## Ga$_3$TlO$_6$ (Pna2$_1$, orthorhombic), carriers: electrons
HSE06 with spin-orbit coupling where it matters, at 300 K results
conduction-band DOS effective mass from HSE06: 0.24 m0

## spinel Sn$_2$GeN$_4$
HSE06 with spin-orbit coupling where it matters, at 300 K results
conduction-band DOS effective mass from HSE06: 0.16 m0

## GaBiGe$_7$O$_{18}$ (P-42$_1$m, tetragonal)
HSE06 hybrid DFT results
conduction-band DOS effective mass from HSE06: 0.63 m0
electron complexity factor (HSE06): 1.2
minimum eigenvalue of the electron effective mass tensor at the HSE06 level: 0.36 m0
m$_e$* (HSE06, heaviest direction): 49.42 m0
HSE06 minimum direct CB1–CB2 splitting near the CBM: 2.19 eV
assured n-type complexity factor calculated with the HSE06 hybrid functional: 1.2